When a neutral scandium vacancy defect in CaIn6Sc in #123 (32-atom supercell) is calculated with r2SCAN, the electronic density of states near the Fermi level (within about 0.4 eV) is 0.460 states/eV per atom.

When In substituting for Fe in FeGe2 in I4/mcm (1 in 8) is calculated with r2SCAN, the electronic density of states near the Fermi level (within about 0.4 eV) is 0.413 states/eV per atom, the spin polarization near E_F is -2.33 %, the net magnetic moment of the simulation cell (spin only) is 12.07 μB and the largest on-site spin moment is 2.415 μB.

We ran r2SCAN on indium at the tin position in Ag2Pd9Sn in #123 (substituted fraction x = 1/4) and found that its electronic density of states near the Fermi level (within about 0.4 eV) is 0.798 states/eV per atom.

When cadmium at the magnesium position in AlMg2Pd5 in #55 (substituted fraction x = 1/8) is calculated with PBEsol, the electronic density of states near the Fermi level (within about 0.4 eV) is 0.253 states/eV per atom.

When bismuth at the lead position (site 2 of 3) in HgPb3Sn2Te6 in #6 (substituted fraction x = 1/6) is calculated with r²SCAN+rVV10, the electronic density of states near the Fermi level (within about 0.4 eV) is 0.218 states/eV per atom.

When cobalt at the palladium position in FeSi-type AlPd (substituted fraction x = 1/16) is calculated with LDA, the electronic density of states near the Fermi level (within about 0.4 eV) is 0.337 states/eV per atom.

When cadmium at the magnesium position in Ag4BaMg2 in #139 (substituted fraction x = 1/8) is calculated with HSE06, the electronic density of states near the Fermi level (within about 0.4 eV) is 0.342 states/eV per atom.

When barium at the lanthanum position in AuBi2La in #129 (substituted fraction x = 1/8) is calculated with HSE06, the electronic density of states near the Fermi level (within about 0.4 eV) is 0.326 states/eV per atom.

We ran r²SCAN+SOC on BaAu2InBi in I-4m2 and found that its electronic density of states near the Fermi level (within about 0.4 eV) is 0.443 states/eV per atom.

We ran PBEsol on bromine at the sulfur position in AgCu2S4Ti in #121 (substituted fraction x = 1/16) and found that its electronic density of states near the Fermi level (within about 0.4 eV) is 0.568 states/eV per atom.

When NiRh2Sc in #123 is calculated with SCAN+rVV10, the electronic density of states near the Fermi level (within about 0.4 eV) is 0.977 states/eV per atom.

We ran PBEsol on B2 AlNi in #221 and found that its electronic density of states near the Fermi level (within about 0.4 eV) is 0.448 states/eV per atom.

When W3MoC4 in P-6m2 is calculated with HSE06, the electronic density of states near the Fermi level (within about 0.4 eV) is 0.120 states/eV per atom.

When a neutral palladium vacancy defect in Pd2PtSc5 in #69 (32-atom supercell) is calculated with HSE06, the electronic density of states near the Fermi level (within about 0.4 eV) is 0.794 states/eV per atom.

We ran r2SCAN on bismuth at the tin position (site 1 of 3) in AgBa2Ir3Sn4 in #21 (substituted fraction x = 1/12) and found that its electronic density of states near the Fermi level (within about 0.4 eV) is 0.636 states/eV per atom.

When RuIrO4 in I41md is calculated with HSE06, the electronic density of states near the Fermi level (within about 0.4 eV) is 0.326 states/eV per atom.

When a neutral nitrogen vacancy defect in GeLaNNi2 in #15 (30-atom supercell) is calculated with HSE06, the electronic density of states near the Fermi level (within about 0.4 eV) is 0.364 states/eV per atom.

When AsCu3Pd4 in #139 is calculated with mBEEF, the electronic density of states near the Fermi level (within about 0.4 eV) is 0.410 states/eV per atom.

When selenium at the sulfur position (site 4 of 4) in S8TiVZr2 in #10 (substituted fraction x = 1/16) is calculated with SOGGA, the electronic density of states near the Fermi level (within about 0.4 eV) is 0.299 states/eV per atom, the spin polarization near E_F is 63.99 %, the net magnetic moment of the simulation cell (spin only) is 2.002 μB and the largest on-site spin moment is 1.334 μB.

We ran vdW-DF3-opt2 on silicon at the germanium position (site 2 of 4) in Ge7Mn2Y3 in #65 (14.3% Si-doped) and found that its electronic density of states near the Fermi level (within about 0.4 eV) is 0.591 states/eV per atom.

When chlorine at the oxygen position in O6PtRa2Sc in #225 (substituted fraction x = 1/24) is calculated with optB86b-vdW, the electronic density of states near the Fermi level (within about 0.4 eV) is 0.513 states/eV per atom.

When neutral nitrogen in an interstitial position in Co2ZnZr3 in #123 (24-atom supercell) is calculated with HISS, the electronic density of states near the Fermi level (within about 0.4 eV) is 0.479 states/eV per atom.

We ran WC on selenium at the tellurium position in Hf3Te in #1 (substituted fraction x = 1/8) and found that its electronic density of states near the Fermi level (within about 0.4 eV) is 0.687 states/eV per atom.

When MnZnFe4O8 in F-43m is calculated with MS0 (remark: doubtful: the average over energy may be far from the value at the Fermi level itself, and can even change the other way), the electronic density of states near the Fermi level (within about 0.4 eV) is 0.312 states/eV per atom.

Experimentally, AsFeMn (P4/nmm) has an ordered moment of 3.6 μB (for Mn, neutron diffraction). When AsFeMn in #216 is calculated with vdW-DF2 (remark: doubtful), the electronic density of states near the Fermi level (within about 0.4 eV) is 0.784 states/eV per atom, the spin polarization near E_F is 86.66 % and the largest on-site spin moment is 2.652 μB.

We ran r2SCAN on aluminum at the nickel position (site 5 of 6) in Co5Ni6Pt3 in #156 (4.17% Al-doped) and found that its electronic density of states near the Fermi level (within about 0.4 eV) is 0.983 states/eV per atom, its spin polarization near E_F is -68.15 %, its net magnetic moment of the simulation cell (spin only) is 58.36 μB and its largest on-site spin moment is 2.111 μB.

We ran PBEsol on a neutral Ir vacancy in Cr2Ir in Fd-3m (24-atom cell) and found that its electronic density of states near the Fermi level (within about 0.4 eV) is 0.836 states/eV per atom.

When lead at the magnesium position in Fe2Mg in #227 (substituted fraction x = 1/8) is calculated with r2SCAN, the electronic density of states near the Fermi level (within about 0.4 eV) is 0.737 states/eV per atom, the spin polarization near E_F is -51.35 %, the net magnetic moment of the simulation cell (spin only) is 40.31 μB and the largest on-site spin moment is 2.765 μB.

We ran r2SCAN on In substituting for Ge (next to 1 Ge, 4 Si, 1 V and 4 W) in VW2Ge3Si3 in I4mm (1 in 12) and found that its electronic density of states near the Fermi level (within about 0.4 eV) is 0.286 states/eV per atom.

When nickel at the gallium position in rock-salt GaTe in #225 (substituted fraction x = 1/16) is calculated with r2SCAN, the electronic density of states near the Fermi level (within about 0.4 eV) is 0.391 states/eV per atom.

We ran MVS on a neutral Mg-on-Ge antisite in Sr2Mg2SiGe in P4mm (24-atom cell) and found that its electronic density of states near the Fermi level (within about 0.4 eV) is 0.214 states/eV per atom.

We ran HISS on neutral lithium in an interstitial position in NbS8TaW2 in #156 (36-atom supercell) and found that its electronic density of states near the Fermi level (within about 0.4 eV) is 0.340 states/eV per atom.